Crystal & Symmetry & Case & expt. & Method & Remark & Surface energy [J/m²] \\
\hline
rhombohedral HfNi2Sn2Zr(11-20) surface & R3m & 8.7 Å film & - & PET-OMat-S+D3(BJ) (machine-learned potential) & - & 2.27 \\
fluorite-type CoSi2(111) surface & - & 6.1 Å film & - & WC & doubtful: it includes the strain energy of another functional's geometry & 1.62 \\
monoclinic InN2Sc(010) surface & C2/m & 4.9 Å film & - & LDA & doubtful: it includes the strain energy of another functional's geometry & 2.56 \\
NbSiC2 & R3m & (11-20) surface, 4.8 Å film & - & PET-MAD-S 1.6 (machine-learned potential) & - & 2.09 \\
trigonal CHfNW(11-20) surface & P3m1 & 8.9 Å film & - & PET-OMAD-S (machine-learned potential) & - & 2.89 \\
PdTeSe & P3m1 & (11-20) surface, 3.9 Å film & - & PET-OMat-S (machine-learned potential) & - & 0.35 \\
orthorhombic LaGaO3 & Pnma & (100) surface, 5.5 Å film & - & GGA-PBE & doubtful: it includes the strain energy of another functional's geometry & 0.87 \\
orthorhombic AlAs2In2P(010) surface & Imm2 & 6.2 Å film & - & SCAN & doubtful: it includes the strain energy of another functional's geometry & 0.68 \\
rhombohedral CSi(11-20) surface & R-3m & 4.6 Å film & CSi (phase not stated): mean surface energy 2.8 J/m² (ceramic) & MEAM (force field) & - & 3.40 \\
orthorhombic AuPdSn8(010) surface & C222 & 17.3 Å film & - & GGA-PBEsol & - & 0.48 \\
tetragonal O4SiSn(100) surface & P-421m & 4.5 Å film & - & LAK & doubtful: it includes the strain energy of another functional's geometry & 0.48 \\
NiAgIn3 & P3m1 & (11-20) surface, 4.6 Å film & - & MACE-MPA-0 (machine-learned potential) & - & 0.57 \\
R-Nb2O5 & C2/m & (100) surface, 13.0 Å film & - & GGA-PBE & - & 0.60 \\
PdSe2 & Pa-3 & (111) surface, 3.6 Å film & - & GGA-PBEsol & doubtful: it includes the strain energy of another functional's geometry & 0.72 \\
orthorhombic AgSeTl(010) surface & Pnma & 11.5 Å film & - & r²SCAN & - & 0.30 \\
orthorhombic LiMgN(001) surface & - & 5.0 Å film & - & GGA-PBEsol & - & 1.85 \\
monoclinic NbO5V(010) surface & Cm & 3.7 Å film & - & SevenNet-l3i5 (machine-learned potential) & - & 0.46 \\
tetragonal IrRh2Sn(100) surface & I4/mmm & 4.0 Å film & - & GGA-PBEsol & - & 1.88 \\
cubic NiSi2(111) surface & Fm-3m & 9.3 Å film & - & r²SCAN & - & 1.13 \\
hexagonal HfMoN2(11-20) surface & P-6m2 & 4.4 Å film & - & PET-OMat-S (machine-learned potential) & - & 1.85 \\
Ti2GeSi3 & C2 & (100) surface, 8.4 Å film & - & SevenNet-0 (machine-learned potential) & - & 1.13 \\
rhombohedral AlCSiTa(11-20) surface & R3m & 7.6 Å film & - & GGA-PBE & - & 1.79 \\
rhombohedral Al2AsP(11-20) surface & R3m & 5.9 Å film & - & MACE-MPA-0 (machine-learned potential) & - & 0.71 \\
trigonal Al2CHf4N(11-20) surface & P-3m1 & 8.0 Å film & - & vdW-DF-C09 & doubtful: it includes the strain energy of another functional's geometry & 2.67 \\